Calculated properties

Task: estimate the r2SCAN meta-GGA result for Zn2Al2Sn [I4/mmm].
Answer: spectral extent of optical hyperbolicity 0.00 eV and average interband dielectric loss factor ε″ over the 800–2500 nm band 65